DFT results

With r2SCAN, we obtain for scandium indium oxide (ScIn$_{3}$O$_{6}$) [Pc, monoclinic] an In$_{2}$O$_{3}$–Sc$_{2}$O$_{3}$ mixing energy (Pbcn endmembers as reference) of 10.88 meV/atom.